Simulation summary

Compound	Symmetry	Case	Functional	Remark	Result
CrPd6Zn	Pmmm, no. 47	Au_Pd (next to 2 Cr, 8 Pd and 2 Zn), 1 in every 24 substituted	PBEsol	-	unit-cell parameter a 3.854 Å; unit-cell parameter b 3.857 Å; unit-cell edge length c 7.669 Å; average distance from the impurity site to the 12 nearest atoms 2.744 Å; change in average atomic volume 0.589 %
Mg2Rh	-	(110)-cut slab, ~11 Å thick, outermost Mg replaced by In	r2SCAN	-	theoretical energy gap 0.00 eV
RhSn4	P4/nbm, no. 125	(100) face, 12.6 Å thin film	HSE06	-	work function Φ 4.24 eV
Ba2AgAuPb12	I4/mmm, no. 139	-	PET-OMAD-S (machine-learned potential)	-	Voigt–Reuss–Hill shear modulus 6.78 GPa; Young's modulus E in the Hill approximation 19.10 GPa; maximum phonon frequency at Γ (simulation cell) 102.3 cm⁻¹; energy relative to the composition-weighted average of BaAgPb6 and BaAuPb6 in their P4/mmm forms 0.116 meV atom⁻¹; isotropic Poisson ratio (VRH) 0.409; polycrystalline longitudinal elastic wave velocity v_l 2.117 km/s
Pd7Ag5	Pmm2	Li substituting for Pd (site 1 of 5), 1 in 21	r²SCAN+SOC	doubtful: it includes the strain energy of another functional's geometry	energy of substitution -0.76 eV
ordered PbSn2Se2.5Te0.5	P3m1, no. 156	neutral Pb_Se (site 2 of 5), 36-atom cell, μ_i = μ_i(pure element)	r2SCAN	doubtful: the cells may differ in a second way, such as a distortion that only some of them made, so their differences needn't come from the stated change	formation energy 2.44 eV
LaZn2GaGe	Imm2, no. 44	(100) face, 8.5 Å thin film	SG4	doubtful: it includes the strain energy of another functional's geometry	γ_surf 1.14 J/m^2
Sc3GeTe2	C2/c, no. 15	Ni_Ge, 1 in every 6 substituted	MACE-MPA-0 (machine-learned potential)	-	energy of substitution 1.69 eV